First-principles data

At the DFT (r2SCAN) level, Ga3Sr2Ge (#69) shows a shear modulus of 44 GPa and a Young modulus of 103 GPa.

At the r2SCAN+rVV10 level, CsSbF6 (#148) shows a shear modulus of 8 GPa and a Young modulus of 21 GPa.

At the DFT (r2SCAN) level, Dy2Ho2Ir3 (I213) (no spin) shows a crystal density of 13.35 g/cc and an electronic density of states at the Fermi level N(E_F) of 0.428 per eV per atom.

At the r2SCANh level, Ag24Sb7PS32 (Cm) shows an atomic volume of 24 A^3/atom.

According to DFT (r2SCAN), a neutral N vacancy in AcHf2N3 (Immm) (N-rich) has a formation energy of 4.1 eV.

According to hybrid DFT (HSE06), CaGeO3 garnet has a computed E_g of 4.6 eV.

According to DFT (r2SCAN), Au2Pd7Ta3 (#139) has a total magnetic moment per atom of 0.0 Bohr magnetons per atom.

According to hybrid DFT (HSE06), La2SrSe4 (#122) has a formation energy per atom of -2.3 eV/atom.

According to DFT (r2SCAN), Mg4Zr (I4/mmm) has a computed E_g of 0.0 eV.

At the DFT (r2SCAN) level, an O interstitial in NiMoP2 (#194) shows a single-atom oxygen binding energy in the host of -0.36 eV, a change in cell volume induced by one extra oxygen atom of 7.3 Å^3 and a change in total magnetization of the cell upon insertion of one O atom of 0.00 μB.

According to DFT (r2SCAN), Al2ZnGeN4 (#31) has a crystal density of 4.73 g/cc, an energy above the convex hull of competing phases of -3 meV atom⁻¹ and a cohesion energy of 4.94 eV/atom.

According to DFT (r2SCAN), CrAg3La2Ca3F18 (#1) has a shear modulus of 29 GPa and a Young modulus of 76 GPa.

At the hybrid DFT (HSE06) level, Ta3BiO9 (#11) shows an atomic volume of 13 A^3/atom.

At the DFT (r2SCAN) level, a dilute Ir solute in Zr2Mo2C3 (C2/m) shows a solution energy of Ir of 0.69 eV, an E_sol(Ir) at the solubility limit of 1.32 eV and a ΔV_rel(Ir) of -1.4 Å^3.

At the DFT (r2SCAN) level, FeY2SbO7 (031) (#74) (remark: may be polar) shows a surface energy of 1.2 J m-2.

According to r2SCAN+rVV10, Zn2SiO4 phase II has a shear modulus of 44 GPa and a Young modulus of 122 GPa.

According to DFT (r2SCAN), VCuRb2S4 (#70) has a crystal density of 3.19 g/cc, an energy above the convex hull of competing phases of -24 meV atom⁻¹ and a cohesion energy of 3.95 eV/atom.

According to DFT (r2SCAN), Ti7MoC16O48 (-111) (#2) (remark: perhaps lowered by a distortion) has a surface energy of 0.6 J m-2.

According to DFT (r2SCAN), Ni27MgSi26 (110) (#221) (treated as non-magnetic) has a surface energy of 0.6 J m-2.

According to DFT (r2SCAN), Zn2Au10Sr (001) (#69) has a surface energy of 0.9 J m-2.

According to DFT (r2SCAN), GaPd2La2 (#127) has a formation energy per atom of -0.8 eV/atom.

According to DFT (r2SCAN), TbMgAg (P-62m) has a shear modulus of 20 GPa and a Young modulus of 54 GPa.

According to DFT (r2SCAN), PbCu7Sb8F48 (Fm-3m) has a formation energy per atom of -2.2 eV/atom.

At the DFT (r2SCAN) level, TaNd3O7 (#63) shows a crystal density of 7.63 g/cc and an energy above the convex hull of competing phases of 7 meV atom⁻¹.